Computed values

Crystal	Symmetry	Theory	K0 [GPa]	measured
As2 Cl9 Cs2 Rb1	P3̄m1	r2SCAN+rVV10	18	-
cubic BaNbO₃	-	r2SCAN+rVV10	190	-
Al3 N4 Sc1	Cm	r2SCAN+rVV10	189	-
rosiaite-type manganese antimonate	-	r²SCAN	131	-
Al1 Ge1 W1	P3₂12	r2SCAN+rVV10	194	-
La3 Pt5	P6̄2m	r²SCAN	116	-
Al8 B16 Bi7 Co1 O48	C2	r²SCAN	30	-
Ge1 Sb4 Se8	F4̄3m	r2SCAN+rVV10	36	-
Al3 Mg1 Sr2	Cm	r²SCAN	40	-
Mg2 N3 V1	Cmc2₁	r2SCAN+rVV10	135	-
AlTaO4	P2/c	r2SCAN+rVV10	234	-
Pd1 Sc1 Si1	Pnma	r2SCAN+rVV10	138	-
Ga3 Li2 O8 Sb1	P4₃32	r²SCAN	137	-
Li1 Sb1 Zr1	P4/nmm	r2SCAN+rVV10	76	-
TaGa3	I4/mmm	r²SCAN	144	-
Ti5Bi	Cmmm	r2SCAN+rVV10	104	-
Ge16 Hf15 Os1	Cm	GGA-PBEsol	138	-
MnCrTeO6	P21212	r2SCAN+U+rVV10	63	-
Cd1 O6 Pb2 Te1	P2₁/c	r2SCAN+rVV10	123	-
orthorhombic indium vanadate	-	r²SCAN	87	bulk modulus 69 GPa (CrVO4-type)
Nb2 Re1 Ta3	Cmmm	r²SCAN	217	-
O5 Sc2 V1	P1	r2SCAN+U	183	-
Ag2 Ge1 S2 Se1	Cmc2₁	r2SCAN+rVV10	56	-
AlAsO₃ (aluminum arsenite)	R3̄	r2SCAN+rVV10	57	-